DFT results

* the reaction CH2CHC* → CHCHC* + H* on Al-terminated Al3Ta(110): harmonic transition-state theory on RPBE//rev-vdW-DF2 log10 of the forward rate coefficient in s⁻¹ at 200 °C 1.9, log10 of the forward rate coefficient in s⁻¹ at 300 °C 3.8, log10 of the forward rate coefficient in s⁻¹ at 400 °C 5.2, log10 kb (s⁻¹ per site, unit coverages) at 300 °C 5.4
* clean ruthenium (0001) surface, reaction [C2H3O2]* + Ru(chd)(CO)3 → [C2H3O2]Ru(chd)(CO)2* + CO (Ru(chd)(CO)3 = tricarbonyl(1,3-cyclohexadiene)ruthenium) at a full inhibitor layer of acetic acid (bound by AcOH → C2H3O2* + ½ H2; 7.6 per nm²), 1.57 nm² slab cell, gas phase at 10 Pa: transition-state theory on r²SCAN+rVV10 (remark: not checked against measurements; an unconfirmed saddle; with estimated vibrations) Arrhenius activation energy for reaction from the adsorbed state (250 °C) 2.29 eV, log10 of the prefactor of the reaction from the adsorbed state in s⁻¹ at 250 °C 10.2, lg(k/s⁻¹) for the reaction starting from the adsorbed state, 250 °C -11.8, log10 of the rate constant of the reverse reaction in s⁻¹ at 250 °C 6.9, log10 of the reactive sticking coefficient at 250 °C -26.5
* SiH4 on hydroxylated β-Ga2O3(010) (5.8 terminal and 5.8 bridging OH per nm²), undissociated, 0.73 molecules/nm²: r²SCAN+rVV10 Bader net charge on the adsorbed molecule or its fragments 0.03 e, vacuum energy level shift on adsorption -0.08 eV
* the gas-phase reaction Zn(SiH3)2 → Zn(SiH3) + SiH3: ωB97M-V//PBE0-D3(BJ) BDE at 298 K 280.3 kJ/mol, ΔrG (298 K, 1 bar) 233 kJ/mol, ΔrG (500 K, 1 bar) 198 kJ/mol, ΔrG (700 K, 1 bar) 164 kJ/mol
* cluster of 2 Cu atoms on the bare TiC(100) surface, most stable three-dimensional or standing geometry: r²SCAN+rVV10 closest Cu···Cu contact within the cluster 2.21 Å, nearest-neighbour distance to surface C 1.88 Å, sum of the Bader charges of the cluster atoms -0.09 e, net spin magnetization of the cluster by Hirshfeld partitioning 0.0 μ_B, cluster/support interaction energy with the isolated cluster kept at its adsorbed geometry (positive for attraction) 2.53 eV
* tetragonal zirconium(IV) silicate in I41/amd, P_{Zr}, growth conditions chosen to minimise the dopant's formation energy, chemical potentials of 0 eV (P) and -4.62 eV (Zr) referenced to the elements: r²SCAN with HSE06 band edges (remark: an unsure finite-size correction; not checked against measurements) defect formation energy at the valence band maximum (q = -3) 21.11 eV
* α-quartz SiO2 in P3221, Pt on Si's site, charge 0, spin 1, about C2 symmetry, nucleus: Si with 4 O at 1.60 to 1.62 Å, 3.3 Å from the atom with the most spin, mean of 2 alike: r²SCAN on HSE06 geometries net spin within the atom's Voronoi cell 0.004 electrons
* gaseous SiF3(StBu), name: (tert-butanethiolato)trifluorosilane: ωB97M-V//ωB97X-D3(BJ) (remark: not checked against measurements) vertical ionization potential 9.82 eV, AIE 9.40 eV, adiabatic electron affinity (optimised anion fragmented but still loosely held together) 0.92 eV, VDE (anion optimizes to a loose complex of fragments) 3.52 eV
* magnesium- and fluorine-doped TiO2 anatase (1 Mg in place of titanium and 2 F in place of oxygen in 8 formula units), relaxed to zero stress, lowest-energy configuration sampled: r²SCAN+rVV10 (remark: this method missed its lab check; these methods wrongly put other TiO2 phases below rutile) E_rel (rutile reference) 55.8 meV per formula unit
* the reaction SiF2I* → SiFI* + F* on Si-terminated ZrSi2(021) (axes c < a < b): harmonic transition-state theory on optB88-vdW//rev-vdW-DF2 (remark: the same calculation in rev-vdW-DF2 missed its lab check on barriers) log10 of the forward rate coefficient in s⁻¹ at 200 °C 2.4, log10 of the forward rate coefficient in s⁻¹ at 300 °C 4.2, log10 of the forward rate coefficient in s⁻¹ at 400 °C 5.4, log10 kb (s⁻¹ per site, unit coverages) at 300 °C 3.3
* wurtzite AlN alloyed with Er at 25% of the cation sites, σ = 0, single SQS configuration, Al36Er12N48: r2SCAN (remark: the same calculation in r2SCAN+rVV10 missed its lab check) ε∞ (E ⊥ c) 4.90, high-frequency dielectric constant parallel to the c axis 5.03
* hydroxylated wurtzite ZnO(0001) with 5.6×10¹⁴ cm⁻² bridging OH groups, reaction O-H* + WF6 → O-WF5* + HF (first ligand exchange), lateral cell area of 1.08 nm²: transition-state theory on HSE06-D3(BJ)//r²SCAN+rVV10 (remark: r2SCAN+rVV10 missed its lab check on barriers; a higher saddle may lie on the way; a more strongly bound state lies off this path; other bonds change too; the polar slab has an unscreened field) common logarithm of the rate constant in s⁻¹ for the adsorbed reactant to cross the barrier at 100 °C -9.8, common logarithm of the rate constant in s⁻¹ for the adsorbed reactant to cross the barrier at 200 °C -5.2, common logarithm of the rate constant in s⁻¹ for the adsorbed reactant to cross the barrier at 300 °C -2.3, common logarithm of the rate constant in s⁻¹ for the adsorbed reactant to cross the barrier at 400 °C -0.2
* aqueous Br⁻, singlet: ωB97M-V/SMD//B3LYP-D4 with 12 explicit outer waters mean total outer-water charge ⟨Q_IAO⟩ -0.25 e
* indium gallium oxide (amorphous, 1 In per 1 Ga), O atom (neighbours Ga at 1.89 Å (which has 5 O), Ga at 1.92 Å (4 O), In at 2.26 Å (6 O), In at 2.26 Å (5 O)), non-defective cell, melt-quench realization 4: LAK ΔSCF on r²SCAN geometries (remark: not checked against measurements; a learned potential made the glass) XPS chemical shift ΔEb of the O 1s level relative to its mean in the defect-free film 0.81 eV
* OH- and H-passivated Si(100)-2×1 (one of each per dimer, OH lining one side of the row and H the other), C atom (bonded to 3 H and In; one of 3 alike) of intact adsorbed InMe3, adsorbate coverage of 0.85 per nm²: PBEsol ΔSCF on r²SCAN+rVV10 geometries (remark: not checked against measurements) C 1s XPS chemical shift vs. gas-phase In(CH3)3 (C bonded to 3 H and In) -1.88 eV
* clean copper (111) surface, reaction BuNH2 → C4H10N* + H* (by N-H scission; BuNH2 = butylamine), slab cell with a surface area of 0.88 nm²: rev-vdW-DF2//r²SCAN+rVV10 (remark: not checked against measurements) adsorbed-product state energy with respect to the isolated reactants (with annealing of the surface) -0.36 eV